First-principles data

According to WC, a two-dimensional crystal of SiP has an E_vac − E_CBM of 3.91 eV. At the DFT-LDA level, the (10-11) surface of CaAl2Si2-type BaCd2As2 in P-3m1 (13.9 Å film) shows an E_vac − E_CBM of 4.00 eV. According to optB88-vdW, a two-dimensional crystal of ordered In0.5Ga0.5Se in R3m, rhombohedral (2 layers) (remark: doubtful) has an E_vac − E_CBM of 4.83 eV. At the r2SCAN meta-GGA level, a slab cut parallel to the (001) plane of MgS (magnesium sulfide) (about 10 Å thick) shows an E_vac − E_CBM of 2.23 eV. At the HSE06@PBE level, a (110)-oriented antifluorite Na2Se surface (19.4 Å film) shows an E_vac − E_CBM of 2.52 eV. According to PBE+D3(BJ), a sheet of HfTi3N4Cl4 in Cmm2 (2 layers) (remark: doubtful) has an E_vac − E_CBM of 6.04 eV. According to DFT (PBE), a (100)-oriented ordered GaP0.5As0.5 surface in Pmn2_1, orthorhombic (4.0 Å film) has an E_vac − E_CBM of 3.72 eV. According to r2SCAN+D3(BJ), a two-dimensional crystal of ordered HfS0.5SeTe0.5 in Pm, monoclinic (2 layers) has an E_vac − E_CBM of 4.86 eV. At the PBE+D4 level, the (11-20) surface plane of CaCdF4 (calcium cadmium fluoride) in R-3m, rhombohedral (3.8 Å film) shows an E_vac − E_CBM of 3.33 eV. According to PBE+D3(BJ), a two-dimensional crystal of CdTeMoO6 in P-42_1m, tetragonal (1 layer) has an E_vac − E_CBM of 4.80 eV. According to DFT-LDA, the (11-20) surface plane of MgZn2Te3 (magnesium zinc telluride) in P3m1, trigonal (4.4 Å film) has an E_vac − E_CBM of 3.36 eV. According to DFT (PBE), a (11-20)-oriented Pb2SnS2Se surface in P3m1, trigonal (4.3 Å film) has an E_vac − E_CBM of 3.23 eV. According to HSE06@PBE, the (100) surface of SnGeO4 in Cmmm (12.9 Å film) has an E_vac − E_CBM of 7.00 eV. According to DFT-LDA, the (11-20) surface of CuPt-ordered Ga2AsSb in R3m (8.3 Å film) has an E_vac − E_CBM of 4.22 eV. According to HSE06@PBE, a (11-20)-oriented Ga2AlPAs2 surface in P3m1, trigonal (8.0 Å film) has an E_vac − E_CBM of 3.81 eV. According to PBE+D3(BJ), a two-dimensional crystal of BiSbSe3 in R3m, rhombohedral (2 layers) (remark: doubtful) has an E_vac − E_CBM of 4.95 eV. According to revPBE, a (010)-oriented Na2LiN3O6 surface in Imm2, orthorhombic (15.4 Å film) has an E_vac − E_CBM of 2.61 eV. According to DFT-LDA, the (11-20) surface plane of AlInO3 (aluminum indium oxide) in R3c, rhombohedral (10.4 Å film) has an E_vac − E_CBM of 5.37 eV. According to DFT (PBEsol), a (11-20)-oriented wurtzite ZnTe surface in P6_3mc, hexagonal (4.3 Å film) has an E_vac − E_CBM of 2.87 eV. In experiments on ZnTe (F-43m), the electron affinity is 3.5 eV (approximate value). According to HSE06 hybrid DFT, the (110) surface plane of ZnSnSb2 (zinc tin antimonide) in I-42d, tetragonal (8.9 Å film) has an E_vac − E_CBM of 4.28 eV. According to DFT-LDA, a two-dimensional crystal of Sb2Te3 in R-3m, rhombohedral (3 layers) has an E_vac − E_CBM of 4.36 eV. At the DFT-LDA level, a (100)-oriented ordered Ga0.5Al0.5N surface in P-4m2, tetragonal (7.9 Å film) shows an E_vac − E_CBM of 4.01 eV. At the r2SCAN meta-GGA level, a sheet of Zr4Se4TeS3 (remark: doubtful) shows an E_vac − E_CBM of 5.19 eV. According to DFT (PBEsol), a two-dimensional crystal of ordered PtPdSe2Te0.5S1.5 (remark: doubtful) has an E_vac − E_CBM of 4.13 eV.